TASK run on near-interface H interstitial at Al2SiO5 on GaN(0001), 2.5 Å into the amorphous Al2SiO5 from interface 1, the Ga face, (0001), of GaN against Al2SiO5, bonded to 1 O at charge +1, bonded to 1 Al + 1 Si at charge -1 (remark: one site in one model; a metastable level in HSE06; includes a wider rearrangement of the stack; the same calculation in HSE06 missed its lab check) finished: (0/-1) charge transition level above the VBM of GaN = 0.58 eV
HSE run on a Ga vacancy near the interface of pseudomorphic Al0.25Ga0.75N on GaN(0001), 1.6 Å into the GaN from interface 2, the N face, (000-1), of GaN against Al0.25Ga0.75N, at a site bonded to 4 N (remark: one site in one model; the defect moves or rebonds away from this site; this method missed its lab check) finished: (+4/+3) charge transition level above the VBM of GaN = 0.05 eV, conduction band minimum of GaN minus the (+4/+3) charge transition level = 3.17 eV, (+4/+3) charge transition level above the VBM of Al0.25Ga0.75N = 0.24 eV, conduction band minimum of Al0.25Ga0.75N minus the (+4/+3) charge transition level = 3.47 eV, (+3/0) charge transition level above the VBM of GaN = 0.87 eV, conduction band minimum of GaN minus the (+3/0) charge transition level = 2.34 eV
TASK run on H_i near the Si3N4/GaN interface, both polar faces of GaN, N-face (000-1) GaN/Si3N4 interface 2, 4.9 Å on the GaN side, bonded to 1 N in charge state +1, to 3 Ga in charge state -1 (remark: one site in one model; the same calculation in HSE06 missed its lab check) finished: (+1/-1) charge transition level above the VBM of GaN = 2.75 eV
r²SCAN run on V_N carrying 2 extra H atoms near the SiO2 interface with the polar faces of GaN, at a depth of 1.3 Å in GaN, measured from interface 1 between its Ga face (0001) and SiO2 (remark: one site in one model; one charge is only metastable; the defect moves or rebonds away from this site; includes a wider rearrangement of the stack; its depth differs with its charge; the same calculation in HSE06 missed its lab check) finished: (+1/0) charge transition level above the VBM of GaN = 3.41 eV, (+1/-1) charge transition level above the VBM of GaN = 2.58 eV
TASK run on interstitial O near the interface of Al2O3 on GaN(0001), 3.8 Å into the amorphous Al2O3 from interface 1, the Ga face, (0001), of GaN against Al2O3, bonded to 2 Al + 1 O at charge 0, bonded to 3 Al at charge -2 (remark: one site in one model; the same calculation in HSE06 missed its lab check) finished: (0/-2) charge transition level above the VBM of GaN = 0.34 eV
TASK run on Ga vacancy near the interface of coherently strained Al0.5Ga0.5N on GaN(0001), d = 3.6 Å from interface 1 into GaN, (0001) Ga-face of GaN abutting Al0.5Ga0.5N, NN: 4 N (remark: one site in one model; a metastable level in HSE06; the defect moves or rebonds away from this site; the same calculation in HSE06 missed its lab check) finished: (+3/+2) charge transition level above the VBM of GaN = 0.45 eV